| compound | symmetry | system | functional | result |
|---|---|---|---|---|
| LaY2BiTa2O12 | P2/c | - | r²SCAN | work of adhesion to Ag(111) by r2SCAN 0.66 J/m² |
| corundum-type Ti2O3 | R-3c | partner: Ag(111) | r²SCAN | work of adhesion to Ag(111) by r2SCAN 1.39 J/m²; wetting ratio with Ag(111) by r2SCAN 0.77; energy of the interface with Ag(111) by r2SCAN 1.35 J/m² |
| PbY2HfTa2O12 | P2/c | partner: Ag(111) | r²SCAN | work of adhesion to Ag(111) by r2SCAN 1.18 J/m²; wetting ratio with Ag(111) by r2SCAN 0.66; energy of the interface with Ag(111) by r2SCAN 0.50 J/m² |
| CaSnO3 | Pnma | partner: Ag(111), face: (0 0 1) | r²SCAN | work of adhesion to Ag(111) by r2SCAN 0.80 J/m²; wetting ratio with Ag(111) by r2SCAN 0.44 |
| CaMg2N2 | P-3m1 | partner: Ag(111) | r²SCAN | work of adhesion to Ag(111) by r2SCAN 0.76 J/m² |
| double perovskite NaCa2IO6 | - | partner: Ag(111) | r²SCAN | work of adhesion to Ag(111) by r2SCAN 0.30 J/m²; wetting ratio with Ag(111) by r2SCAN 0.17; energy of the interface with Ag(111) by r2SCAN 1.49 J/m² |